| crystal | system | method | remark | point-defect segregation energy from bulk Al₂O₃ (negative if exothermic) [eV] |
|---|---|---|---|---|
| diffusion of the O vacancy along the (01-12) twin boundary in corundum Al2O3 | q = 0 e | DD-PBE0 | not checked against measurements; not relaxed in its magnetic state | -0.13 |